Ni3RhCu2Al2 (Fmm2) by RPBE (remark: doubtful: it includes the strain energy of another functional's geometry) -> formation energy -0.22 eV/atom
Pt$_{2}$GeSi (Pmc2$_{1}$) by PBE -> formation energy -0.53 eV/atom
InGaAlAs3 (P3m1) by PBE+D4 -> formation energy -0.28 eV/atom
NbMo$_{2}$WSe$_{8}$ (Pmm2) by r²SCAN+D3(BJ) -> formation energy -0.77 eV/atom
K$_{3}$B$_{2}$TaNb$_{2}$O$_{12}$ (Amm2) by r2SCAN -> formation energy -2.83 eV/atom
antimony sulfide (Pnma), freestanding sheet, 1 monolayer by PET-OMAD-S+D3(BJ) (machine-learned potential) -> formation energy -0.22 eV/atom
TiTaSi$_{4}$ (C2/m) by optB88-vdW (remark: doubtful: it includes the strain energy of another functional's geometry) -> formation energy -0.31 eV/atom
rock-salt cadmium sulphide (Fm$\bar{3}$m) by LAK (remark: doubtful: it includes the strain energy of another functional's geometry) -> formation energy -0.77 eV/atom [experiment: CdS (hexagonal, P63mc): formation enthalpy = -161.9 kJ/mol, or -0.839 eV/atom]
InGa$_{2}$P$_{3}$ (Cmc2$_{1}$) by PBE -> formation energy -0.34 eV/atom
NiRhCuAl (Pmm2) by PBEsol -> formation energy -0.26 eV/atom
MgSn$_{2}$O$_{3}$ (Cmme) by r²SCAN+D3(BJ) -> formation energy -1.73 eV/atom
Hf$_{2}$ZrCN$_{2}$ (I4mm) by SevenNet-0 (machine-learned potential) -> formation energy -1.54 eV/atom
ScAl$_{3}$N$_{4}$ (Pm$\bar{3}$m) by LDA -> formation energy -1.65 eV/atom
ScVAlAs (Pmn2$_{1}$) by PBEsol -> formation energy -0.49 eV/atom
Ta$_{2}$NbRu$_{9}$ (Cmmm) by PET-OMat-S (machine-learned potential) -> formation energy -0.15 eV/atom
Ti3CN2 (I4/mmm) by LDA (remark: doubtful: it includes the strain energy of another functional's geometry) -> formation energy -1.78 eV/atom
PtPdSi$_{2}$ (Pmn2$_{1}$) by PET-OMAD-S (machine-learned potential) -> formation energy -0.69 eV/atom
barium strontium hafnium oxide (BaSrHf2O6) (P4/mmm) by PBE -> formation energy -3.31 eV/atom
Ni$_{3}$PtPd$_{2}$Au$_{2}$ (Fmm2) by MACE-MPA-0 (machine-learned potential) -> formation energy 0.09 eV/atom
Sn$_{2}$S$_{3}$Se (Cm) by r2SCAN (remark: doubtful: it includes the strain energy of another functional's geometry) -> formation energy -0.48 eV/atom
LaYTaNbO$_{8}$ (P2) by PBE (remark: doubtful: it includes the strain energy of another functional's geometry) -> formation energy -3.22 eV/atom
Al$_{6}$WO$_{12}$ (R$\bar{3}$) by r2SCAN (remark: doubtful: it includes the strain energy of another functional's geometry) -> formation energy -3.01 eV/atom
SnGeSe$_{2}$ (P2$_{1}$/m) by optB88-vdW (remark: doubtful: it includes the strain energy of another functional's geometry) -> formation energy -0.35 eV/atom
chalcopyrite lithium aluminum telluride by PBEsol -> formation energy -0.66 eV/atom